Simulation summary

1. tetragonal TaNiAl<sub>2</sub> intermetallic in P4/mmm, #123, (110) slab, 8.0-Å-thick slab: HSE03+SOC calculated bandgap energy 0.00 eV
2. trigonal barium aluminum tin oxide (Ba<sub>3</sub>AlSn<sub>2</sub>O<sub>9</sub>) in P-3m1, #164, neutral point defect H<sub>i</sub>, 30-atom simulation cell: r2SCAN maximum change in position of a host atom 0.220 Å
3. orthorhombic barium gallium germanide (BaGa<sub>2</sub>Ge<sub>2</sub>) in Cmcm, #63, neutral point defect V<sub>Ga</sub>, 30-atom simulation cell, with respect to the elemental phases: HSE06 (remark: doubtful: it includes the strain energy of another functional's geometry) defect formation enthalpy ΔH<sub>f</sub> 1.82 eV
4. monoclinic CaAg<sub>3</sub>Ga<sub>3</sub> intermetallic in P2<sub>1</sub>/m, #11: PBEsol density of states N(E) averaged over approximately E<sub>F</sub> ± 0.4 eV 0.370 states/eV per atom, Voigt–Reuss–Hill shear modulus 24.77 GPa, modulus of elasticity (Hill average) 66.87 GPa, Hill-averaged Poisson ratio 0.350, longitudinal sound speed in the polycrystalline material 3.803 km s⁻¹, speed of sound (shear waves, polycrystal) 1.829 km s⁻¹